We ran r2SCAN meta-GGA on CsCl-type NiAl(110) under a thin melt-quenched SiO2 layer deposited with about 4 extra O atoms per nm² (layer of 43 atoms per nm², mean of 2 samples, 93 Å² surface cell) (remark: a learned potential made the layer) and found that its avg. Al-O bond length, deposit–substrate is 1.85 Å and its avg. Ni-O bond length, deposit–substrate is 2.08 Å.

We ran r2SCAN meta-GGA on CsCl-type RhAl(110) with one adsorbed O atom per cell (100 Å² surface cell) and found that its avg. Al-O bond length, deposit–substrate is 1.79 Å and its avg. Rh-O bond length, deposit–substrate is 2.50 Å.

When fcc Al(111) under a thin melt-quenched SiO2 layer deposited with about 4 extra O atoms per nm² (layer of 42 atoms per nm², mean of 2 samples, 111 Å² surface cell) is calculated with r2SCAN meta-GGA (remark: a learned potential made the layer), the avg. Al-O bond length, deposit–substrate is 1.83 Å and the avg. Al-Si bond length, deposit–substrate is 2.54 Å.

We ran r2SCAN meta-GGA on Al-terminated C2/m CuAl(001) with 15.8 O atoms per nm², deposited at random and annealed (mean of 2 samples, cut with its top layer 0.22 Å above the next (Al) layer, termination variant 1, 146 Å² surface cell, cell with β = 125°) (remark: the bare face reconstructs in this cell) and found that its avg. Al-O bond length, deposit–substrate is 1.81 Å and its avg. Cu-O bond length, deposit–substrate is 2.23 Å.

We ran r2SCAN meta-GGA on Al-terminated θ-CuAl2(110) under a thin melt-quenched SiO2 layer deposited with about 4 extra O atoms per nm² (layer of 43 atoms per nm², mean of 2 samples, cut with its top layer 1.35 Å above the next (Al) layer, termination variant 1, 163 Å² surface cell) (remark: a learned potential made the layer) and found that its avg. Al-O bond length, deposit–substrate is 1.85 Å and its avg. Al-Si bond length, deposit–substrate is 2.65 Å.

We ran r2SCAN meta-GGA on CsCl-type OsAl(110) with 15.7 O atoms per nm², deposited at random and annealed (mean of 2 samples, 102 Å² surface cell) (remark: the bare face reconstructs in this cell) and found that its avg. Al-O bond length, deposit–substrate is 1.77 Å and its avg. Os-O bond length, deposit–substrate is 2.12 Å.

When D022 Al3Ti(112) with 16.4 O atoms per nm², deposited at random and annealed (mean value from 2 model surfaces, 110 Å² per periodic surface cell) is calculated with r2SCAN meta-GGA, the avg. Al-O bond length, deposit–substrate is 1.81 Å and the avg. Ti-O bond length, deposit–substrate is 1.98 Å.

We ran r2SCAN meta-GGA on L12 Al3Zr(111) with 7.8 O atoms per nm², deposited at random and annealed (mean value from 2 model surfaces, 116 Å² per periodic surface cell) and found that its avg. Al-O bond length, deposit–substrate is 1.80 Å and its avg. Zr-O bond length, deposit–substrate is 2.12 Å.